According to r2SCAN, LiTlO2 in P3m1 has a magnetization M of 0.00 μB per atom. At the r2SCAN level, LuBiO4 in P-1 shows a ρ of 9.45 g cm⁻³ and an E_coh per atom of 5.17 eV per atom.